Within hybrid DFT (HSE06), substitutional Pt on the Si site in zincblende SiGe (alloy with ordered site occupancy, spin-only moment 2 μ_B at charge state 0, 1 μ_B at charge state -1) (remark: the same atoms are lower as another defect; the spin is unsure; such values missed their lab check) is found to have an E_rel (q = 0, from the q = -1 geometry) of 0.18 eV, a Huang–Rhys factor S for relaxation in charge state 0 from the geometry of charge state -1 of 16, an energy of the effective phonon mode at charge 0, 1D configuration coordinate for the 0/-1 transition of 11 meV, an E_rel (q = -1, from the q = 0 geometry) of 0.16 eV, a Huang–Rhys factor S for relaxation in charge state -1 from the geometry of charge state 0 of 15 and an energy of the effective phonon mode at charge -1, 1D configuration coordinate for the 0/-1 transition of 11 meV.
the gas-phase silylation Al(C2H5)3 + SiH4 → Al(C2H5)2(SiH3) + C2H6 was studied in transition-state theory with Eckart tunneling on ωB97M-V//ωB97X-D3(BJ) (remark: not checked against measurements), where its log₁₀ of the second-order rate constant (cm³ molecule⁻¹ s⁻¹) in the infinite-pressure limit at 100 °C equals -30.0, its log₁₀ of the second-order rate constant (cm³ molecule⁻¹ s⁻¹) in the infinite-pressure limit at 200 °C equals -26.5, its log₁₀ of the second-order rate constant (cm³ molecule⁻¹ s⁻¹) in the infinite-pressure limit at 300 °C equals -24.1 and its log₁₀ of the second-order rate constant (cm³ molecule⁻¹ s⁻¹) in the infinite-pressure limit at 400 °C equals -22.4.
Within r²SCAN+rVV10, HfCl4 adsorbed on GaN(0001), with H on three in four of the top Ga atoms (coverage 0.95 per nm², intact) (remark: the slab has an unscreened polarization field; a bond of the surface opens) is found to have a shortest bond from adsorbate Cl to surface Ga of 2.43 Å, a shortest bond from adsorbate Hf to surface H of 2.03 Å and a largest Δd(Hf-Cl) on adsorption of 0.209 Å.
Within B3LYP-D4/C-PCM, the second intermediate in the aqueous cleavage of the Ge-O bond of GeCl3-OGeH3 (a cluster model of GeO2) by water (3 further explicit waters, in pure water, associative path; at this point: adduct) is found to have a length of the Ge–O bond to the leaving group of 1.790 Å.
Within r²SCAN + T-matrix and Boltzmann transport, substitutional Ga on the In site in indium(III) arsenide (with 1 × 10²⁰ cm⁻³ of charge-neutral defects) (remark: this method missed its lab check; the host's gap nearly or wholly closes in this functional) is found to have a lattice thermal conductivity reduction at 300 K of 18 % and an excess thermal resistivity at 300 K of 8.9 m K/kW.
Within r²SCAN molecular dynamics, one impact of a neutral 15 eV Ar atom on monolayer of MoS2 (incident along the normal, aimed at a point 0.1 Å from the middle of the widest gap between the top atoms, on a line that passes 1.73 Å from S at the top and 1.87 Å from S at the top, slab at 0 K, depths below the host's highest atom, negative above it) (remark: one trajectory, not a mean) is found to have an instantaneous separation r between the projectile and its nearest neighbour at 1.3 fs of 3.72 Å, an instantaneous separation r between the projectile and its nearest neighbour at 8.9 fs of 3.16 Å, an instantaneous separation r between the projectile and its nearest neighbour at 16.7 fs of 2.65 Å, an instantaneous separation r between the projectile and its nearest neighbour at 25 fs of 2.25 Å, an instantaneous separation r between the projectile and its nearest neighbour at 33.2 fs of 2.12 Å and an instantaneous separation r between the projectile and its nearest neighbour at 39 fs of 2.17 Å.
Within hybrid DFT (HSE06), t-Hf0.5Zr0.5O2 (P42/nmc) with 3.12% N on the anion sites and 1.56% compensating O vacancies (per O site) (σ = 0, single SQS configuration, Hf16Zr16O61N2) (remark: the same calculation in r2SCAN+rVV10 missed its lab check) is found to have an average clamped static dielectric constant of 49.8, a smallest principal static relative permittivity, strain-clamped of 20.1, an intermediate principal static dielectric constant (strain-clamped) of 52.8 and a largest principal low-frequency dielectric constant, clamped (fixed strain) of 76.6.
Si2Cl6 adsorbed on a full inhibitor layer of (dimethylamino)trimethylsilane (bound by SiMe3(NMe2) + H* → SiC3H9* + C2H7N; 0.7 per nm²) on methyl-functionalized amorphous SiO2 (model of SiOCH) with 2.8 Si-CH3/nm² and 1.4 OH/nm² (lateral cell area: 1.45 nm²) was studied in r²SCAN+rVV10 (remark: not checked against measurements; one patch of a glass that a learned potential made; the slab may have a lower form), where its adsorption energy of the intact molecule, negative when bound equals -0.50 eV.
Within rev-vdW-DF2 in Quantum ESPRESSO on VASP's geometries, a bilayer of WSSe (S-W-Se from the bottom) on WSe2 midway between AbA BcB and AbA CaC stacking (stacking sequence read from the bottom up, capital letters denote anions, lattice-matched by strain) (remark: not checked against measurements; sensitive to the choice of valence shells) is found to have a total energy minus that of the AbA BcB stacking sequence of 18.18 meV per unit cell.
Within rev-vdW-DF2, the band of the bend of SiH bonded to three Si (10 modes per cell) at the reacting site before the step Si-H* + Hf(NEtMe)4 → Si-Hf(NEtMe)3* + HNEtMe on fully H-covered Si(111) surface (one terminal H per first-layer Si) (lateral cell size 1.2 nm²) (remark: not checked against measurements) is found to have an I_IR per cell (E ⊥ surface) of 0.0 km/mol.
the ionizing collision of an electron with a free RuO2Br2 molecule producing RuO2Br + Br⁺ + 2e was studied in r²SCAN-D4//ωB97X-D3(BJ) (remark: not checked against measurements), where its thermochemical threshold at 0 K equals 13.95 eV.
Within rev-vdW-DF2, the CH3CH2CH2 adsorbate on the Al/Co-terminated CoAl(110) facet (remark: this method missed its lab check) is found to have a formation energy (reference species: CH4(g), H2(g)) of 1.48 eV.
Within PBEsol on r²SCAN geometries, the model's 27 O atoms bonded to three Hf in the amorphous HfO2 in a stack of amorphous HfO2 and amorphous SiO2 between TiN(001) electrodes with 1.7 more O per nm² (remark: atoms' shifts narrowly missed their lab check; one small model of the interface; the shift's zero is unsure by a few tenths of an eV) is found to have a mean O 1s binding energy shift in the initial-state approximation, relative to the average binding energy in amorphous HfO2 at 3–5.5 Å from the metal of 0.08 eV, a min. initial-state O 1s BE shift vs. the mean BE in a-HfO2, 3–5.5 Å from the metal of -0.50 eV and a maximum initial-state O 1s core-level shift relative to the mean line in amorphous HfO2 3 to 5.5 Å from the metal of 0.59 eV.
*CH3C(O)2N → *CH3C(O)O + *N over Cu(111) was studied in r²SCAN+rVV10//rev-vdW-DF2 (remark: the same calculation in rev-vdW-DF2 missed its lab check), where its activation energy from the adsorbed reactant equals 0.32 eV.
Within r²SCAN + SOC, La2B3Br (space group P-6m2, No. 187) (structure optimized with r2SCAN) is found to have an areal ballistic conductance for transport normal to the (0001) plane of 0.165 ×10¹⁵ S/m², an areal ballistic conductance for transport normal to the (10-10) plane of 0.179 ×10¹⁵ S/m², an areal ballistic conductance for transport normal to the (11-20) plane of 0.178 ×10¹⁵ S/m² and an areal ballistic conductance for transport normal to the (10-11) plane of 0.184 ×10¹⁵ S/m².
The reaction N-H* + Hf(NO3)4 → N-Hf(NO3)3* + HNO3 on β-Si3N4(0001) with 6.0 OH/nm² and 6.0 NH/nm² (surface cell area 1.50 nm², p = 10 Pa) was studied in transition-state theory on r²SCAN+rVV10 (remark: this method missed its lab check on sticking probabilities; includes a surface proton's move; other bonds change too; the slab has a lower form; with estimated vibrations), where its log10 A (s⁻¹), reaction from the adsorbed state, 250 °C equals 12.1 and its log k (base 10, k in s⁻¹) for the surface reaction from the adsorbed state at 250 °C equals -10.1.
A Ga atom (bonded to 4 O at 1.81 to 1.90 Å) (the higher in coupling of 2 such) in amorphous ternary oxide containing indium and gallium in a mole ratio of 1 to 2 (defect-free, melt-quenched sample 1) was studied in DFT (r2SCAN) (remark: such values missed their lab check; a learned potential made the glass), where its C_Q (e²qQ/h) of ⁷¹Ga equals 15.7 MHz and its η (EFG) equals 0.59.
The reaction Ru(tmm)(CO)3 → Ru(tmm)(CO)2* + CO (Ru(tmm)(CO)3 = tricarbonyl(trimethylenemethane)ruthenium) at a full inhibitor layer of bis(dimethylamino)dimethylsilane (bound by SiMe2(NMe2)2 + H* → SiC4H12N* + C2H7N; 1.4 per nm²) on Cu2O(100) with 5.6 bridging OH per nm² (a model of copper's native oxide) (1.43 nm² cell, gas at 10 Pa) was studied in transition-state theory on r²SCAN+rVV10 (remark: not checked against measurements; with estimated vibrations), where its common logarithm of k_des in s⁻¹ for the volatile product at 250 °C equals 13.0 and its log10 of the reactive sticking coefficient at 250 °C equals -14.9.
Within LAK on r²SCAN geometries, an O atom (bonded to 1 In, 1 Ga and 1 Zn; 3.98 Å from the defect) at interstitial H (charge +1; as a hydroxyl; nearest metals Ga at 2.5 Å, Zn at 2.5 Å, Zn at 2.5 Å, Zn at 2.6 Å and Ga at 3.0 Å) in amorphous InGaZnO4 (remark: such values missed their lab check; a learned potential made the glass) is found to have an electric quadrupole coupling constant C_Q of the O-17 nucleus of 3.60 MHz.
Within DFT (r2SCAN), substitutional Te on the O site in monoclinic gallium(III) oxide (O site in a shell of 3 Ga, mean radius 1.91 Å, charge states +4 and +3 with net moments of 0 μB and 1 μB respectively) (remark: the same atoms are lower as another defect; a lower electronic state was found; one charge is never the lowest (negative U); one vibration describes it poorly; such values missed their lab check) is found to have a Huang–Rhys factor S for relaxation in charge state +4 from the geometry of charge state +3 of 33, an energy of the effective phonon mode at charge +4, 1D configuration coordinate for the +4/+3 transition of 44 meV and an energy of the effective phonon mode at charge +3, 1D configuration coordinate for the +4/+3 transition of 34 meV.
Within harmonic transition-state theory on optB88-vdW//rev-vdW-DF2, CHOH* dissociation into CH* and OH* on the N/Ti-terminated TiN(100) surface (remark: the same calculation in rev-vdW-DF2 missed its lab check on barriers) is found to have a log10 k_f(200 °C) in s⁻¹ of 10.9, a log10 k_f(300 °C) in s⁻¹ of 11.3, a log10 k_f(400 °C) in s⁻¹ of 11.6 and a log10 of the reverse reaction rate per site in s⁻¹ at unit coverages and 300 °C of 3.1.
a freestanding (010)-oriented Hf0.5Zr0.5O2 thin film 6 cation layers thick, cut from the ferroelectric orthorhombic Pca2_1 phase (polar axis along c, alternating Hf and Zr planes, 4 H2O adsorbed per 27 Å² surface cell on each side) was studied in r²SCAN+rVV10 (remark: not checked against measurements), where its mean Bader charge of surface H2O species with no bonded cation neighbors equals 0.00 e.
outward hopping of O at the Al termination of Al3Ti(110) (1.4 × 10¹⁴ O atoms/cm², migration from the most favorable site 2.15–5 Å deep to the most favorable one no deeper than 2.15 Å) was studied in rev-vdW-DF2 (remark: not checked against measurements), where its energy barrier for the entire pathway, neglecting zero-point vibrational energy equals 0.20 eV, its ΔZPE‡ equals 0 eV and its pre-exponential factor k_0 of the rate coefficient at 300 °C equals 3.4e+12 s⁻¹.
Substitutional Al on the W site in tungsten(VI) oxide (space group P2_1/c, No. 14) was studied in hybrid DFT (HSE06) (remark: a charge may not be stable; the host's gap is unsure), where its trap level E_t − E_v (+2/+1) equals 1.26 eV, its trap depth E_c − E_t (+2/+1) equals 1.84 eV, its trap level E_t − E_v (+1/0) equals 1.41 eV and its trap depth E_c − E_t (+1/0) equals 1.69 eV.